Relaxed structures from a DFT study of Ga on In's site at the In core of the 30° Shockley partial in InP (F-43m)

They can include metastable forms and reference structures, such as a clean host or a free molecule. Learned potentials proposed many of the starting structures, and made any amorphous part.

The defect in the dipole's cell (GaIn287P288, charge +3, net moment 1 μB), relaxed in r2SCAN:
576
Lattice="22.3452 -20.4671 0.9988 21.172 20.4671 -0.9253 0 0 16.707" pbc="T T T"
P 13.006 9.783 -0.399
P 27.513 9.787 -0.252
In 15.432 10.63 -0.281
In 29.911 10.638 -0.344
P 15.462 13.201 -0.27
P 17.896 6.39 -0.223
P 25.143 6.378 -0.183
In 20.312 7.23 -0.184
In 27.537 7.24 -0.238
P 20.284 9.785 -0.208
In 22.696 10.631 -0.201
P 22.698 13.187 -0.17
In 17.891 14.039 -0.186
In 25.105 14.038 -0.202
P 22.817 2.969 -0.093
In 17.971 3.838 -0.146
In 25.212 3.827 -0.11
P 17.958 16.604 -0.106
P 25.128 16.592 -0.124
In 20.388 17.47 -0.076
In 15.863 0.443 0.042
In 22.951 0.418 0.044
P 13.525 -0.479 0.143
P 18.298 -3.83 0.21
In 20.704 -2.981 0.179
In 13.551 -3.032 0.293
In 27.999 -2.982 0.27
P 30.523 -7.242 0.407
P 32.97 -3.767 0.411
In 11.178 -6.562 0.481
In 32.943 -6.364 0.504
P 11.228 -4.05 0.492
P 8.742 -7.29 0.616
In 6.348 -3.009 0.733
In 35.409 -2.959 0.821
P 6.388 -0.447 0.866
In 4.056 0.467 0.981
P 42.927 -0.435 1.07
In 40.539 0.437 1.121
P 35.611 -0.39 1.183
P 4.404 3.001 1.237
In 6.86 3.827 1.303
P 6.92 6.384 1.422
In 35.923 3.938 1.473
P 35.978 6.468 1.548
P 9.973 -0.637 1.63
P 33.477 3.217 1.608
In 9.359 7.193 1.622
P 11.893 2.92 1.72
In 31.145 7.278 1.701
P 31.139 9.818 1.723
In 11.794 10.649 1.673
P 14.245 6.381 1.769
P 28.759 6.405 1.844
P 16.652 9.79 1.818
In 26.308 10.635 1.845
In 14.304 3.823 1.85
In 28.832 3.861 1.902
P 21.526 6.38 1.913
In 16.668 7.228 1.854
In 23.932 7.23 1.906
P 23.904 9.783 1.886
In 19.073 10.632 1.877
P 19.091 13.193 1.905
P 26.305 13.187 1.873
In 21.508 14.045 1.926
P 19.19 2.979 1.965
P 26.45 2.977 1.972
In 21.599 3.826 1.986
P 21.563 16.604 2.009
In 23.977 17.469 1.989
P 24.18 -0.439 2.139
P 31.312 -0.445 2.122
In 12.244 0.409 2.145
In 19.357 0.431 2.147
In 26.564 0.428 2.126
In 33.522 0.736 2.104
In 21.94 -16.612 2.232
P 16.957 -0.423 2.192
P 19.522 -17.477 2.271
P 22.005 -14.057 2.326
In 24.426 -13.208 2.337
In 21.997 -6.387 2.344
P 21.933 -3.832 2.273
In 17.106 -2.975 2.303
In 24.341 -2.992 2.288
In 17.217 -13.166 2.385
P 17.205 -10.622 2.42
P 24.445 -10.649 2.372
In 19.617 -9.78 2.371
In 26.866 -9.811 2.422
P 19.586 -7.228 2.358
P 26.857 -7.247 2.395
In 14.755 -6.396 2.445
P 14.713 -3.843 2.408
P 29.238 -3.838 2.384
In 31.657 -2.991 2.444
In 29.277 -6.409 2.474
In 9.962 -3.101 2.474
P 31.726 -10.695 2.57
In 12.375 -9.806 2.562
P 12.359 -7.263 2.605
P 34.163 -7.234 2.614
In 7.535 -6.439 2.713
In 36.597 -6.416 2.811
P 7.56 -3.889 2.772
In 7.818 0.426 2.8
P 36.657 -3.843 2.885
In 39.107 -3.014 2.988
P 2.96 -0.438 3.085
In 0.575 0.439 3.131
P 39.345 -0.456 3.195
In 36.987 0.429 3.246
P 8.133 2.925 3.376
P 37.081 2.991 3.521
In 10.592 3.718 3.748
P 10.583 6.303 3.733
In 34.781 7.299 3.654
In 32.339 4.02 3.782
P 32.354 6.531 3.802
In 13 7.202 3.841
P 13.006 9.779 3.78
In 29.93 10.653 3.827
In 27.547 7.252 3.936
P 27.526 9.8 3.924
In 15.431 10.627 3.898
P 15.457 13.197 3.91
P 15.531 2.972 3.976
P 30.023 2.991 3.994
In 17.955 3.821 4.036
P 17.888 6.379 3.956
P 25.154 6.384 3.993
In 20.305 7.226 3.994
P 20.285 9.785 3.969
In 22.698 10.637 3.977
P 22.713 13.197 4.006
In 17.884 14.034 3.995
In 25.123 14.055 3.975
P 22.831 2.975 4.08
In 25.228 3.833 4.056
P 17.945 16.598 4.081
P 25.186 16.616 4.052
In 20.37 17.462 4.106
P 27.743 -0.456 4.244
P 20.595 -0.431 4.226
In 15.666 0.427 4.242
In 22.986 0.426 4.222
In 30.097 0.435 4.205
P 23.124 -17.473 4.318
In 25.551 -16.614 4.331
In 18.323 -16.603 4.362
P 25.626 -14.057 4.429
In 20.807 -13.196 4.419
P 23.209 -7.239 4.44
P 18.324 -3.832 4.385
P 25.566 -3.847 4.395
In 20.725 -2.983 4.357
In 27.978 -3.006 4.446
P 13.226 -0.433 4.37
P 18.392 -14.05 4.458
In 28.053 -13.217 4.501
P 28.087 -10.653 4.521
P 20.814 -10.641 4.458
In 16.009 -9.781 4.52
In 23.231 -9.797 4.457
P 15.979 -7.235 4.516
In 18.383 -6.384 4.45
In 25.626 -6.406 4.472
In 13.478 -2.982 4.474
P 13.606 -10.637 4.616
In 30.514 -9.817 4.637
P 30.527 -7.237 4.58
P 32.982 -3.76 4.572
In 11.115 -6.352 4.667
In 32.946 -6.358 4.675
P 11.059 -3.764 4.685
P 8.738 -7.264 4.791
In 6.433 -3.002 4.903
In 35.441 -3.011 4.976
P 6.725 -0.442 4.993
In 4.279 0.426 5.127
P 35.783 -0.463 5.337
P 42.876 -0.444 5.264
In 40.502 0.441 5.318
In 33.555 0.689 5.313
P 4.437 2.98 5.405
In 6.881 3.81 5.461
In 35.973 3.938 5.637
P 6.929 6.374 5.585
P 35.985 6.469 5.725
P 33.566 3.151 5.841
In 9.362 7.193 5.79
In 11.793 10.652 5.848
P 11.844 2.886 5.928
In 31.137 7.312 5.91
P 31.135 9.845 5.916
In 14.277 3.792 6.04
P 14.232 6.358 5.952
P 28.76 6.405 6.021
In 16.657 7.216 6.031
P 16.648 9.781 5.996
In 26.308 10.63 6.02
P 19.198 2.98 6.137
In 28.8 3.858 6.065
P 21.528 6.38 6.087
In 23.934 7.228 6.079
P 23.904 9.781 6.061
In 19.07 10.627 6.055
P 19.091 13.19 6.082
P 26.3 13.18 6.055
In 21.509 14.045 6.1
In 23.981 17.479 6.15
P 26.425 2.972 6.161
In 21.606 3.827 6.157
P 21.567 16.605 6.18
P 16.976 -0.431 6.29
P 24.175 -0.441 6.336
P 31.461 -0.397 6.268
In 19.369 0.431 6.284
In 26.559 0.423 6.324
P 19.503 -17.472 6.441
In 21.925 -16.608 6.409
P 22 -14.053 6.502
In 24.419 -13.199 6.515
P 24.445 -10.641 6.548
P 19.586 -7.227 6.543
In 21.998 -6.388 6.526
P 14.714 -3.848 6.535
P 21.932 -3.833 6.46
In 17.106 -2.981 6.459
In 24.341 -2.994 6.47
In 17.223 -13.164 6.56
P 17.208 -10.619 6.604
In 19.62 -9.779 6.553
In 26.868 -9.805 6.601
P 26.864 -7.241 6.571
In 14.762 -6.399 6.602
In 29.285 -6.401 6.648
P 29.257 -3.828 6.552
In 31.673 -2.954 6.596
In 12.106 0.402 6.566
P 31.726 -10.695 6.743
In 12.377 -9.805 6.695
P 12.363 -7.264 6.694
P 34.161 -7.232 6.788
In 7.531 -6.455 6.902
In 9.928 -3.1 6.915
In 36.596 -6.424 6.995
P 7.53 -3.909 6.992
P 36.653 -3.85 7.076
In 39.098 -3.009 7.174
P 2.985 -0.426 7.182
In 7.678 0.442 7.226
In 0.591 0.44 7.264
P 39.305 -0.447 7.399
In 36.951 0.484 7.446
P 8.089 2.961 7.577
P 9.931 -0.628 7.74
P 37.102 3.021 7.716
In 34.776 7.319 7.822
In 10.561 3.738 7.944
P 10.574 6.318 7.911
In 32.346 3.946 7.962
P 32.371 6.476 7.973
In 12.996 7.207 8.017
P 13.006 9.783 7.955
In 29.911 10.643 8.02
P 15.562 2.978 8.15
P 17.896 6.391 8.132
In 27.54 7.239 8.113
P 20.285 9.785 8.146
P 27.515 9.786 8.103
In 15.432 10.628 8.077
P 15.46 13.199 8.094
P 30.009 3.009 8.167
In 17.974 3.839 8.208
In 25.209 3.828 8.241
P 25.145 6.378 8.172
In 20.313 7.23 8.17
In 22.698 10.631 8.153
P 22.7 13.187 8.184
In 17.889 14.04 8.171
In 25.106 14.038 8.152
P 25.129 16.591 8.231
In 30.18 0.473 8.323
P 22.815 2.97 8.262
P 17.954 16.606 8.258
In 20.385 17.471 8.283
P 20.549 -0.427 8.409
P 27.82 -0.446 8.407
In 15.863 0.445 8.396
In 22.951 0.419 8.405
P 23.124 -17.473 8.486
In 25.556 -16.617 8.491
In 20.707 -2.978 8.534
P 13.525 -0.477 8.497
In 18.349 -16.597 8.551
P 25.627 -14.06 8.596
P 18.398 -14.045 8.637
In 20.812 -13.193 8.599
P 20.822 -10.638 8.636
In 23.237 -9.794 8.636
P 23.218 -7.236 8.618
In 18.369 -6.378 8.628
In 25.635 -6.4 8.648
P 18.301 -3.824 8.564
P 25.582 -3.839 8.57
In 13.552 -3.03 8.648
In 27.997 -3.003 8.614
In 28.059 -13.23 8.669
P 28.087 -10.662 8.696
In 15.994 -9.774 8.696
P 15.96 -7.224 8.697
P 32.964 -3.763 8.743
P 13.58 -10.606 8.792
In 30.513 -9.823 8.813
P 30.523 -7.241 8.757
In 11.179 -6.56 8.835
In 32.941 -6.363 8.849
P 11.229 -4.047 8.846
P 8.742 -7.286 8.975
In 6.349 -3.012 9.088
In 35.414 -3.02 9.154
P 6.388 -0.448 9.222
In 4.055 0.466 9.338
P 42.918 -0.433 9.437
P 35.705 -0.447 9.502
In 40.527 0.438 9.494
P 4.403 3 9.59
In 6.858 3.828 9.656
In 35.981 3.948 9.827
P 6.919 6.385 9.775
P 35.981 6.475 9.892
P 9.973 -0.637 9.984
In 33.549 0.679 9.974
In 9.358 7.193 9.975
In 11.793 10.651 10.025
P 11.894 2.92 10.074
P 33.563 3.16 10.084
P 14.245 6.381 10.123
In 31.149 7.287 10.077
P 31.141 9.825 10.092
In 14.305 3.823 10.204
P 28.764 6.405 10.198
In 16.668 7.229 10.209
P 16.652 9.791 10.176
P 23.905 9.783 10.24
In 19.073 10.632 10.232
In 26.31 10.635 10.199
P 26.306 13.186 10.228
P 19.193 2.98 10.32
P 26.427 2.969 10.336
In 21.602 3.827 10.343
In 28.796 3.861 10.254
P 21.527 6.38 10.267
In 23.933 7.229 10.26
P 19.091 13.194 10.26
In 21.508 14.045 10.28
In 23.978 17.469 10.344
P 21.563 16.604 10.365
P 16.956 -0.422 10.546
P 24.197 -0.44 10.493
P 31.389 -0.437 10.482
In 12.244 0.409 10.499
In 19.356 0.432 10.503
In 26.588 0.421 10.477
P 19.51 -17.474 10.634
In 21.934 -16.612 10.59
P 21.936 -3.831 10.626
In 24.345 -2.993 10.641
P 22.003 -14.056 10.681
In 17.224 -13.163 10.735
In 24.424 -13.208 10.691
P 24.445 -10.649 10.726
In 19.62 -9.778 10.725
P 19.588 -7.227 10.712
P 26.86 -7.245 10.749
In 22 -6.386 10.698
P 29.248 -3.836 10.733
In 17.107 -2.974 10.657
P 17.208 -10.62 10.772
In 26.867 -9.811 10.776
In 14.756 -6.394 10.799
In 29.281 -6.41 10.827
P 14.713 -3.841 10.762
In 9.963 -3.101 10.829
In 31.672 -3.003 10.791
P 31.724 -10.694 10.923
In 12.378 -9.804 10.916
P 12.36 -7.261 10.96
P 34.159 -7.231 10.965
In 7.537 -6.441 11.073
P 7.561 -3.89 11.128
In 36.592 -6.415 11.174
In 7.82 0.427 11.152
P 36.64 -3.836 11.255
In 39.09 -3.008 11.346
P 2.957 -0.438 11.442
In 0.572 0.439 11.492
P 39.284 -0.442 11.562
In 36.938 0.497 11.622
P 8.133 2.926 11.728
P 37.075 3.033 11.92
In 34.785 7.289 12.006
In 10.593 3.719 12.101
P 10.584 6.304 12.086
P 13.005 9.782 12.133
In 32.33 3.956 12.219
P 32.37 6.476 12.159
In 13.001 7.204 12.194
In 29.933 10.646 12.198
P 15.53 2.971 12.33
P 17.888 6.378 12.31
P 25.154 6.383 12.348
In 20.305 7.226 12.348
In 27.547 7.252 12.289
P 20.286 9.784 12.322
P 27.527 9.799 12.279
In 15.429 10.632 12.254
In 22.698 10.637 12.329
P 15.453 13.204 12.271
In 17.882 14.039 12.348
In 25.124 14.055 12.328
P 22.833 2.975 12.44
P 29.999 3.003 12.354
In 17.955 3.82 12.39
In 25.229 3.833 12.425
P 22.714 13.196 12.359
P 17.938 16.604 12.433
P 25.188 16.615 12.405
In 30.14 0.471 12.547
In 20.367 17.463 12.46
P 27.791 -0.454 12.593
P 20.599 -0.431 12.578
In 15.664 0.427 12.596
In 22.99 0.425 12.571
P 23.124 -17.473 12.673
In 18.334 -16.593 12.737
In 25.551 -16.613 12.684
P 18.325 -3.833 12.738
P 25.575 -3.842 12.748
In 20.725 -2.983 12.71
P 13.225 -0.434 12.724
P 25.625 -14.057 12.783
P 18.391 -14.042 12.816
In 20.809 -13.192 12.775
P 20.815 -10.637 12.813
In 23.232 -9.794 12.811
P 23.212 -7.236 12.794
In 18.382 -6.385 12.804
In 25.63 -6.403 12.826
In 13.478 -2.984 12.829
In 27.99 -3.009 12.797
In 28.052 -13.218 12.855
P 28.086 -10.653 12.876
In 16.007 -9.785 12.873
P 15.979 -7.239 12.87
P 30.523 -7.238 12.936
P 32.965 -3.768 12.935
P 13.604 -10.646 12.969
In 30.513 -9.818 12.992
In 11.115 -6.355 13.023
In 32.943 -6.368 13.031
P 11.06 -3.767 13.04
P 8.739 -7.27 13.153
In 6.434 -3.001 13.256
In 35.407 -2.992 13.341
P 6.728 -0.441 13.345
In 4.284 0.427 13.479
P 42.855 -0.441 13.618
P 35.661 -0.409 13.685
In 40.477 0.443 13.676
P 4.44 2.98 13.756
In 6.883 3.811 13.813
P 6.931 6.375 13.938
In 35.944 3.953 14.049
P 35.976 6.478 14.09
In 9.363 7.194 14.144
In 11.794 10.653 14.202
In 33.528 0.731 14.29
P 11.843 2.886 14.281
P 14.231 6.358 14.304
In 31.154 7.26 14.277
P 16.648 9.78 14.348
P 31.143 9.803 14.275
P 33.497 3.222 14.394
In 14.276 3.792 14.392
P 21.527 6.379 14.44
P 28.758 6.409 14.374
In 16.657 7.216 14.384
In 23.932 7.228 14.433
P 23.902 9.781 14.415
In 19.07 10.627 14.406
In 26.305 10.63 14.373
P 19.092 13.19 14.431
P 26.299 13.18 14.408
P 19.196 2.978 14.491
P 26.448 2.975 14.524
In 21.603 3.826 14.513
In 28.823 3.869 14.46
In 21.509 14.044 14.451
P 21.569 16.604 14.529
In 23.983 17.479 14.501
P 16.975 -0.434 14.642
In 19.368 0.429 14.635
P 24.185 -0.439 14.681
P 31.377 -0.439 14.672
In 26.572 0.426 14.668
P 19.51 -17.473 14.806
In 21.931 -16.607 14.766
P 21.935 -3.832 14.812
In 17.104 -2.984 14.813
In 24.344 -2.992 14.823
P 22 -14.052 14.857
In 17.221 -13.165 14.92
In 24.419 -13.198 14.869
P 24.444 -10.641 14.902
In 19.617 -9.779 14.908
P 19.585 -7.227 14.897
P 26.86 -7.242 14.927
In 21.998 -6.387 14.88
P 14.712 -3.854 14.888
P 29.246 -3.833 14.915
In 12.106 0.402 14.919
P 17.204 -10.621 14.96
In 26.867 -9.806 14.956
P 12.361 -7.276 15.049
In 14.76 -6.406 14.957
In 29.281 -6.407 15.008
In 31.67 -3.005 14.984
P 31.727 -10.694 15.097
In 12.375 -9.818 15.052
P 34.16 -7.23 15.146
In 7.529 -6.452 15.257
P 7.529 -3.907 15.346
In 9.928 -3.1 15.268
In 36.589 -6.401 15.351
P 36.633 -3.82 15.437
In 39.087 -3.006 15.527
P 2.988 -0.426 15.53
In 0.595 0.44 15.607
In 7.679 0.444 15.578
P 39.265 -0.442 15.752
In 36.907 0.484 15.838
P 8.089 2.962 15.931
P 9.932 -0.628 16.093
P 37.102 3.022 16.089
In 34.742 7.279 16.194
In 10.561 3.738 16.297
P 10.575 6.318 16.265
P 32.355 6.338 16.336
Ga 32.322 3.967 16.385
In 12.997 7.207 16.37
P 15.56 2.976 16.503
P 30.134 3.072 16.522
In 30.161 0.521 16.722
P 23.133 -17.474 16.839
In 25.562 -16.616 16.844
P 20.549 -0.429 16.759
P 27.807 -0.421 16.765
In 18.348 -16.595 16.91
P 25.629 -14.059 16.949
P 25.585 -3.831 16.925
P 18.397 -14.044 16.995
In 20.811 -13.192 16.954
In 28.06 -13.23 17.022
P 28.088 -10.662 17.05
P 20.821 -10.637 16.99
In 23.237 -9.792 16.99
P 23.219 -7.233 16.972
In 18.362 -6.386 16.982
In 25.635 -6.393 17.003
P 13.563 -10.639 17.149
In 15.979 -9.792 17.053
P 15.953 -7.238 17.051
In 30.514 -9.823 17.168
